Simulation summary

HISS gives BaTiO3 [Amm2] (+2.25% shear strain between [001] and [010]) a calculated electronic band gap of 4.35 eV. In experiments on unstrained BaTiO3 (perovskite, P4mm), the band gap is 3.3 eV (approximate).